{"compound": "galena (PbS)", "space_group": "Fm-3m, cubic", "method": "SCAN+rVV10", "formation energy [eV/atom]": -0.62, "measured": "formation enthalpy -100.4 kJ/mol (298 K)"}
{"compound": "In6As5N", "space_group": "P31m, trigonal", "method": "BEEF-vdW", "volume [Å³/atom]": 27.3}
{"compound": "Mg2Sc2Pt3", "space_group": "R-3m, rhombohedral", "method": "PBEsol", "remark": "without LO-TO splitting", "highest zone-center phonon frequency [cm-1]": 303}
{"compound": "SrMg2O3", "space_group": "Immm, orthorhombic", "method": "revTPSS", "remark": "doubtful: it includes the strain energy of another functional's geometry", "formation energy [eV/atom]": -2.72}